Computed values

transition-state theory on rev-vdW-DF2//r²SCAN+rVV10 (no better than guessing on published processes) predicts that the initial uptake of tricarbonyl(trimethylenemethane)ruthenium after the inhibitor 3-hexyne (100 Pa; a full layer wherever it stays) on bare (0001)-oriented Ru relative to (0001)-oriented β-Si3N4 with surface group densities of 6.0 nm⁻² for OH and 6.0 nm⁻² for NH (partial pressure of the precursor: 10 Pa) (remark: this method missed its lab check on sticking probabilities; first steps on ideal surfaces, not a film's selectivity; the limits are for a further step that takes 1 s or no time; the slab has a lower form; this approach missed its lab check on selectivity; uptake on Ru(0001) is rough; uptake on hydroxylated Si3N4 may be too low) has a lower limit of the base-10 logarithm of the rate of uptake on Ru(0001) relative to that on hydroxylated Si3N4 at 250 °C of -8.4, a lower limit of the base-10 logarithm of the rate of uptake on Ru(0001) relative to that on hydroxylated Si3N4 at 350 °C of -7.1, an upper-bound log₁₀ uptake-rate ratio, Ru(0001)/hydroxylated Si3N4, at 250 °C of -5.9 and an upper-bound log₁₀ uptake-rate ratio, Ru(0001)/hydroxylated Si3N4, at 350 °C of -4.1.